Calculated properties

With r2SCAN meta-GGA, we obtain for Sm₃CuGeS₇ (P6₃) a K/G of 1.94, a longitudinal wave speed c_L of 4.76 km/s, a shear sound velocity of 2.63 km/s, a mean sound speed of 2.93 km/s, a T_Debye of 315 K and a lower limit of lattice thermal conductivity of 0.73 W/(m·K).
Calculations on Ba₂Mg₄GeSi₃ (P4̄m2) with r2SCAN meta-GGA yield a CIELAB lightness of 70, a CIELAB red-green coordinate a* of -3, a CIE b* of -9 and a C* value in CIELAB color space of 10.
With r2SCAN meta-GGA, we obtain for Pd2PtAgAu4 (P4/mmm) an imaginary part of the interband dielectric function at 0.5 eV of 39, an imaginary part of the interband dielectric function at 0.75 eV of 24, an imaginary part of the interband dielectric function at 1 eV of 25, an imaginary part of the interband dielectric function at 1.25 eV of 22, an imaginary part of the interband dielectric function at 1.5 eV of 19 and an imaginary part of the interband dielectric function at 2 eV of 14.
With r2SCAN meta-GGA, we obtain for Y2MoMnSi2C (Cm) a B_0 of 117 GPa.
With r2SCAN meta-GGA, we obtain for β-B2O3 (Cmc21) a number of electrons in occupied 2p states per B atom of 1.1, a normalized first moment of the occupied B 2p projected density of states about the VBM of -6.21 eV, a number of electrons in occupied 2p states per O atom of 4.9 and a normalized first moment of the occupied O 2p projected density of states about the VBM of -3.96 eV.
With HSE06 hybrid DFT, we obtain for Ba₂Sr₂P₂O (I4/mmm) a calculated bandgap energy of 1.2 eV.
With r2SCAN+rVV10 shifted to the HSE06 gap, we obtain for BaLaAuSeS₂ (Cmcm) an index of refraction for a-polarized light (589 nm) of 2.82, a refractive index at 589 nm for light polarized along b of 2.72 and a refractive index along the c axis at 589 nm of 2.77.
Calculations on ZnAlF₅·2H₂O (Imma) with HSE06 hybrid DFT yield a calculated bandgap energy of 7.6 eV.
Calculations on rubidium lanthanum mercury bromide (RbLaHg₂Br₈) (P1̄) with r2SCAN+rVV10 yield a normalized first moment of the occupied Hg 5d projected density of states about the VBM of -5.74 eV, a number of electrons in occupied 4p states per Br atom of 5.5 and a normalized first moment of the occupied Br 4p projected density of states about the VBM of -1.43 eV.
Calculations on Sc₅AgIn₆ intermetallic (Immm) with r2SCAN meta-GGA yield a ⟨V_Bader⟩(Sc) of 13.5 Å³, a ⟨V_Bader⟩(Ag) of 22.5 Å³ and a ⟨V_Bader⟩(In) of 29.0 Å³.
Calculations on silver nickel fluoride (Ag₂Ni₂F₇) (Fd3̄m) with r2SCAN+U yield a C11 of 142 GPa, a C12 of 84.3 GPa and a C44 of 32.1 GPa.
Calculations on yttrium rhodium phosphide (Y₂RhP) (Amm2) with r2SCAN meta-GGA yield an electric field gradient V_zz at Rh of 10.2 ×10²¹ V/m², an EFG asymmetry parameter η at the Rh site of 0.08, an electric field gradient V_zz at P of -2.95 ×10²¹ V/m² and an EFG asymmetry parameter η at the P site of 0.21.